NbHfN2 (P-3m1), neutral vacant Hf site, 32-atom supercell | DFT (LDA) | density of states within about 0.4 eV of the Fermi level 0.299 states/eV per atom
ordered Cd0.25Hg0.75Se0.5Te0.5 (Cmm2) | DFT (LDA) | volume 30.8 Å³ per atom